AlN in the flat-layer P6_3/mmc-type hexagonal structure (planarity imposed), with Mg on 16.7% and Ti on 16.7% of cation sites, on a wurtzite-phase (0001) template at +2% epitaxial strain, single quasirandom Al32Mg8Ti8N48 supercell
functional: r2SCAN+rVV10
CN_eff(N): 4.1
mean bond length at N sites: 1.917 Å

Li/P co-doped zinc-blende GaN (8.33% Li and 8.33% P, as fractions of cation sites), fully relaxed, single Ga40Li4P4N48 SQS
functional: r2SCAN+rVV10
CN_eff(N): 3.6
mean bond length at N sites: 1.889 Å

Be/Si co-doped zinc-blende GaN (4.17% Be and 4.17% Si, as fractions of cation sites), fully relaxed, single Ga44Be2Si2N48 SQS
functional: r2SCAN+rVV10
CN_eff(N): 3.9
mean bond length at N sites: 1.924 Å

zincblende Al0.75Sc0.25N containing substitutional Ca (4.17 at.%, cation basis) and O (4.17 at.%, anion basis), fully relaxed, single Al34Sc12Ca2N46O2 SQS
functional: r2SCAN+rVV10
CN_eff(N): 3.8
mean bond length at N sites: 1.939 Å
CN_eff(O): 3.3
mean bond length at O sites: 1.916 Å